At the HSE06 on r2SCAN geometries level, the P-4m2 phase of GaAlAs₂ in which beryllium substitutes for 12.5% of the aluminum atoms (1.4×10²¹ dopants per cm³) (ordered alloy, periodic array of neutral dopants, at the undoped r2SCAN lattice, no spin-orbit coupling) (remark: this method missed its lab check) shows an optical mass for E ∥ c in the rigid-band model of the undoped crystal at matched hole density of 0.493 m_0 and an optical mass m*_opt normal to c (undoped host, rigid bands, same hole concentration) of 0.495 m_0.
At the r2SCAN on r2SCAN+rVV10 geometries level, HfS₂ (P-3m1) with Br replacing 5.56% of the S atoms, i.e. 1.7×10²¹ Br atoms per cm³ (bulk layered crystal, periodic array of neutral dopants, at the undoped r2SCAN+rVV10 lattice, no spin-orbit coupling) (remark: the same calculation in HSE06 missed its lab check) shows a Drude effective mass in the c direction of the dopant-free host with the same number of electrons in rigid bands of 7.52 m_0 and a Drude effective mass transverse to the c axis of the dopant-free host with the same number of electrons in rigid bands of 0.497 m_0.
According to DFT (r2SCAN), heavily Cd-doped InAlP₂ (P-4m2) with 6.25% substitution on the Al sublattice (6.8×10²⁰ cm⁻³) (ordered alloy, periodic array of neutral dopants, at the undoped r2SCAN lattice, no spin-orbit coupling) (remark: the same calculation in HSE06 missed its lab check) has an optical mass for E ∥ c in the rigid-band model of the undoped crystal at matched hole density of 0.747 m_0 and an optical mass m*_opt normal to c (undoped host, rigid bands, same hole concentration) of 0.625 m_0.
According to DFT (r2SCAN), Zn2SnO4 (P4122) with Cl on 6.25% of the O sites (3.1×10²¹ cm⁻³) (periodic array of neutral dopants, site beside 3 Zn and 1 Sn, at the undoped r2SCAN lattice, no spin-orbit coupling) (remark: the same calculation in HSE06 missed its lab check) has a Drude effective mass in the c direction of the dopant-free host with the same number of electrons in rigid bands of 0.580 m_0 and a Drude effective mass transverse to the c axis of the dopant-free host with the same number of electrons in rigid bands of 0.596 m_0.
At the TASK on r2SCAN geometries level, GaAlAs2 (P-4m2) with Mg on 6.25% of the Al sites (6.8×10²⁰ cm⁻³) (ordered alloy, periodic array of neutral dopants, at the undoped r2SCAN lattice, no spin-orbit coupling) (remark: the same calculation in HSE06 missed its lab check) shows an optical mass for E ∥ c in the rigid-band model of the undoped crystal at matched hole density of 0.475 m_0 and an optical mass m*_opt normal to c (undoped host, rigid bands, same hole concentration) of 0.480 m_0.
At the r2SCAN on r2SCAN+rVV10 geometries level, nitrogen-doped 2H-MoS₂ (P63/mmc) at a doping level of 7.7×10²⁰ atoms/cm³ (2.08% S-site substitution) (bulk layered crystal, periodic array of neutral dopants, at the undoped r2SCAN+rVV10 lattice, no spin-orbit coupling) (remark: the same calculation in HSE06 missed its lab check) shows an optical mass for E ∥ c in the rigid-band model of the undoped crystal at matched hole density of 1.07 m_0 and an optical mass m*_opt normal to c (undoped host, rigid bands, same hole concentration) of 0.781 m_0.
According to TASK on r2SCAN geometries, Zn2SnO4 (P4122) with In on 12.5% of the Zn sites (3.1×10²¹ cm⁻³) (periodic array of neutral dopants, site beside 4 O, at the undoped r2SCAN lattice, site symmetry 2, no spin-orbit coupling) (remark: the same calculation in HSE06 missed its lab check; another form is close in energy, and other methods may prefer it) has a Drude effective mass in the c direction of the dopant-free host with the same number of electrons in rigid bands of 0.599 m_0 and a Drude effective mass transverse to the c axis of the dopant-free host with the same number of electrons in rigid bands of 0.630 m_0.
At the DFT (r2SCAN) level, InN:C (P63mc, [C] = 2.0×10²¹ cm⁻³, 6.25% of In sites) (periodic array of neutral dopants, at the undoped r2SCAN lattice, site symmetry m, no spin-orbit coupling) (remark: the same calculation in HSE06 missed its lab check; the host is distorted throughout the cell) shows a Drude effective mass in the c direction of the dopant-free host with the same number of electrons in rigid bands of 0.549 m_0 and a Drude effective mass transverse to the c axis of the dopant-free host with the same number of electrons in rigid bands of 0.590 m_0.
According to LAK on r2SCAN geometries, GaN (P63mc) with Hf on 1.39% of the Ga sites (6.1×10²⁰ cm⁻³) (periodic array of neutral dopants, at the undoped r2SCAN lattice, no spin-orbit coupling) (remark: the same calculation in HSE06 missed its lab check) has a Drude effective mass in the c direction of the dopant-free host with the same number of electrons in rigid bands of 0.346 m_0 and a Drude effective mass transverse to the c axis of the dopant-free host with the same number of electrons in rigid bands of 0.388 m_0.
At the HSE06 on r2SCAN geometries level, InGaZnO4 (R3m) with Ce on 11.1% of the Zn sites (1.4×10²¹ cm⁻³) (crystal with Ga and Zn in separate layers, periodic array of neutral dopants, at the undoped r2SCAN lattice, no spin-orbit coupling) (remark: this method missed its lab check) shows a Drude effective mass in the c direction of the dopant-free host with the same number of electrons in rigid bands of 0.534 m_0 and a Drude effective mass transverse to the c axis of the dopant-free host with the same number of electrons in rigid bands of 0.424 m_0.
According to LAK on r2SCAN geometries, heavily Bi-doped Si₃Ge (P-4m2) with 3.12% substitution on the Ge sublattice (3.8×10²⁰ cm⁻³) (ordered alloy, periodic array of neutral dopants, at the undoped r2SCAN lattice, no spin-orbit coupling) (remark: the same calculation in HSE06 missed its lab check) has a Drude effective mass in the c direction of the dopant-free host with the same number of electrons in rigid bands of 0.368 m_0 and a Drude effective mass transverse to the c axis of the dopant-free host with the same number of electrons in rigid bands of 0.487 m_0.
At the LAK on r2SCAN geometries level, Zn2SnO4 (P4122) with Al on 6.25% of the Zn sites (1.5×10²¹ cm⁻³) (periodic array of neutral dopants, site beside 6 O, at the undoped r2SCAN lattice, site symmetry 2, no spin-orbit coupling) (remark: the same calculation in HSE06 missed its lab check) shows a Drude effective mass in the c direction of the dopant-free host with the same number of electrons in rigid bands of 0.460 m_0 and a Drude effective mass transverse to the c axis of the dopant-free host with the same number of electrons in rigid bands of 0.470 m_0.
At the HSE06 on r2SCAN geometries level, heavily Mg-doped InAlP₂ (P-4m2) with 6.25% substitution on the In sublattice (6.8×10²⁰ cm⁻³) (ordered alloy, periodic array of neutral dopants, at the undoped r2SCAN lattice, no spin-orbit coupling) (remark: this method missed its lab check) shows an optical mass for E ∥ c in the rigid-band model of the undoped crystal at matched hole density of 0.710 m_0 and an optical mass m*_opt normal to c (undoped host, rigid bands, same hole concentration) of 0.606 m_0.
According to DFT (r2SCAN), InGaZnO4 (R3m) with Hf on 4% of the Zn sites (4.9×10²⁰ cm⁻³) (crystal with Ga and Zn in separate layers, periodic array of neutral dopants, at the undoped r2SCAN lattice, no spin-orbit coupling) (remark: the same calculation in HSE06 missed its lab check) has a Drude effective mass in the c direction of the dopant-free host with the same number of electrons in rigid bands of 0.424 m_0 and a Drude effective mass transverse to the c axis of the dopant-free host with the same number of electrons in rigid bands of 0.411 m_0.
According to TASK on r2SCAN geometries, Zn₂SnO₄ (P₄₁₂₂) with 3.12% of the Zn atoms replaced by Sb (7.7×10²⁰ cm⁻³) (periodic array of neutral dopants, site beside 4 O, at the undoped r2SCAN lattice, site symmetry 2, no spin-orbit coupling) (remark: the same calculation in HSE06 missed its lab check) has a Drude effective mass in the c direction of the dopant-free host with the same number of electrons in rigid bands of 0.421 m_0 and a Drude effective mass transverse to the c axis of the dopant-free host with the same number of electrons in rigid bands of 0.414 m_0.